First-principles data

formula & space group & functional & mean atomic volume [Å3/atom] \\
\hline
AlBCu$_{2}$Te$_{4}$ & No. 82 & r2SCAN & 24.5 \\